{"formula": "MgCdSe2", "sg": "P-4m2", "case": "+0.75% biaxial strain in the (100) plane", "xc": "r2SCAN", "static dielectric constant κ": 8}
{"formula": "BaPtTeO6", "sg": "#149", "xc": "r2SCAN+D3(BJ)", "static dielectric constant κ": 9}
{"formula": "Sc2OSeF2", "sg": "#166", "xc": "PBEsol", "static dielectric constant κ": 23}
{"formula": "KHO", "sg": "#4", "xc": "r2SCAN", "static dielectric constant κ": 8}
{"formula": "CsKLi2ZrTe4", "sg": "#3", "case": "fixed CsKLi2ZrSe4 cell", "xc": "PBEsol", "remark": "doubtful", "static dielectric constant κ": 9}
{"formula": "SrCa3O4", "sg": "#221", "case": "+1% (001) biaxial strain", "xc": "r2SCAN+D3(BJ)-ATM", "static dielectric constant κ": 19}
{"formula": "CdTa2O6 (cadmium metatantalate)", "sg": "#12", "xc": "PBEsol", "static dielectric constant κ": 15}
{"formula": "Lu3ScN2O3", "sg": "#8", "xc": "PBEsol", "static dielectric constant κ": 20}